First-principles data

r2SCAN predicts that 193Ir Mössbauer spectroscopy of Ga₃Ir₂Sc₂ (space group C2/m, monoclinic) has an isomer shift (IS) at the Ir site relative to Ir metal of 0.78 mm/s.